According to PBE, TaNbCN (Pm) has a DOS near EF (about ±0.4 eV) of 0.400 states/eV per atom.

According to r2SCAN, the point defect B_C in hexagonal Si2GeC (P6_3mc, No. 186) (1 out of 8) has a DOS near EF (about ±0.4 eV) of 0.108 states/eV per atom.

According to PBE, the point defect N_C (next to 3 Hf and 3 Ti) in trigonal Hf2TiC3 (P-3m1, No. 164) (1 out of 12) has a DOS near EF (about ±0.4 eV) of 0.168 states/eV per atom.

At the PBE level, CaPd2Ge2 (I4/mmm) (under -1.5% of biaxial strain in the (001) plane (on the ordered crystal's own axes)) shows a DOS near EF (about ±0.4 eV) of 0.535 states/eV per atom.

According to LDA, D023 ZrAl3 has a DOS near EF (about ±0.4 eV) of 0.276 states/eV per atom.

According to PBE, Au3Al2GaTe6 (Cm) has a DOS near EF (about ±0.4 eV) of 0.267 states/eV per atom.

According to PBE, the point defect B_Si in rhombohedral ordered Sn0.25Si0.25Ge0.5 (R3m, No. 160) (dopant: B, 25%) has a DOS near EF (about ±0.4 eV) of 0.150 states/eV per atom.

According to PBEsol, the point defect C_N in trigonal NbN (P-3m1, No. 164) (1 out of 18) has a DOS near EF (about ±0.4 eV) of 0.318 states/eV per atom.

According to LDA, the point defect v_N× (site 1 of 2) in orthorhombic Hf2NbN3 (Immm, No. 71) (cell size N_atoms = 30) has a DOS near EF (about ±0.4 eV) of 0.327 states/eV per atom.

At the LDA level, rhombohedral K2PbP3 (R-3m, No. 166) (remark: doubtful) shows a DOS near EF (about ±0.4 eV) of 0.332 states/eV per atom.

At the LDA level, A15 Nb3Pb (Pm-3n, No. 223) (remark: doubtful) shows a DOS near EF (about ±0.4 eV) of 1.089 states/eV per atom.

At the PBEsol level, the point defect v_C× in hexagonal Ti4HgPbC2 (P-6m2, No. 187) (cell size N_atoms = 32) shows a DOS near EF (about ±0.4 eV) of 0.565 states/eV per atom.

According to PBE, the point defect Va_H× (10-fold site) in rhombohedral HfVH4 (R-3m, No. 166) (cell size N_atoms = 24) has a DOS near EF (about ±0.4 eV) of 0.499 states/eV per atom, a spin polarization around the Fermi energy of 8.89 %, a net magnetic moment of the simulation cell (spin only) of 3.973 Bohr magnetons and a maximum local spin moment of 0.952 Bohr magnetons.

According to r2SCAN, orthorhombic ordered NbAs0.25P0.75 (Pmm2, No. 25) has a DOS near EF (about ±0.4 eV) of 0.238 states/eV per atom.

At the rev-vdW-DF2 level, the point defect Bi_Se (site 3 of 4) in trigonal Hf2ZrTiSe8 (P-3m1, No. 164) (dopant: Bi, 3.12%) shows a DOS near EF (about ±0.4 eV) of 0.282 states/eV per atom.

According to r2SCAN, orthorhombic YB2 (Cmmm, No. 65) has a DOS near EF (about ±0.4 eV) of 0.292 states/eV per atom.

According to PBEsol, Sc substituting for Zr in C15 ZrV2 (Fd-3m) (1 in 8) (remark: doubtful) has a DOS near EF (about ±0.4 eV) of 1.790 states/eV per atom.

At the PBEsol level, a 2D slab of HfSn2Te3Se3 shows a DOS near EF (about ±0.4 eV) of 0.282 states/eV per atom and a mixing enthalpy ΔH_mix with respect to HfSn2Se6 and HfSn2Te6 in the same 2D structure of -3.631 meV/atom.

At the rev-vdW-DF2 level, the point defect Hf_i× in trigonal HfWN (P31m, No. 157) (cell size N_atoms = 27) shows a DOS near EF (about ±0.4 eV) of 0.365 states/eV per atom.

According to LDA, the point defect v_Ti× in rhombohedral Ti2CN (R-3m, No. 166) (cell size N_atoms = 28) has a DOS near EF (about ±0.4 eV) of 0.222 states/eV per atom.

According to TPSS, rhombohedral TiZrCN (R3m, No. 160) has a DOS near EF (about ±0.4 eV) of 0.297 states/eV per atom.

At the PW91 level, hexagonal ScTe (P6_3/mmc, No. 194) shows a DOS near EF (about ±0.4 eV) of 0.650 states/eV per atom.

At the GFN1-xTB (tight binding) level, the point defect B_C in cubic Ge7C (P-43m, No. 215) (1 out of 4) shows a DOS near EF (about ±0.4 eV) of 0.155 states/eV per atom.

According to PBEsol+D3, trigonal Ga3N2P (P3m1, No. 156) has a DOS near EF (about ±0.4 eV) of 0.065 states/eV per atom.

According to PBE+D3(BJ), P substituting for Se (next to 3 Pt) in SnPtSe4 (P-3m1) (25% P) has a DOS near EF (about ±0.4 eV) of 0.314 states/eV per atom.

At the r²SCAN+D3(BJ)-ATM level, the point defect As_Ge in monoclinic Ta2W2GeSi7 (Cm, No. 8) (1 out of 4) shows a DOS near EF (about ±0.4 eV) of 0.219 states/eV per atom.

According to PBEsol, the point defect Sb_Si (site 4 of 8) in orthorhombic ZrTi2TaSi8 (Pmm2, No. 25) (dopant: Sb, 3.12%) has a DOS near EF (about ±0.4 eV) of 0.383 states/eV per atom.

At the PBEsol level, MoGe2 (Pnma) shows a DOS near EF (about ±0.4 eV) of 0.144 states/eV per atom.

According to PBEsol, As substituting for N in In2NSb (P-4m2) (1 in 8) has a DOS near EF (about ±0.4 eV) of 0.403 states/eV per atom.

At the LDA level, CsCl-type TiRu shows a DOS near EF (about ±0.4 eV) of 0.311 states/eV per atom.

According to r2SCAN, the point defect C_N in orthorhombic HfZrN (Pmn2_1, No. 31) (1 out of 8) has a DOS near EF (about ±0.4 eV) of 0.421 states/eV per atom.

According to WC, trigonal HfZr2N3 (P-3m1, No. 164) has a DOS near EF (about ±0.4 eV) of 0.313 states/eV per atom.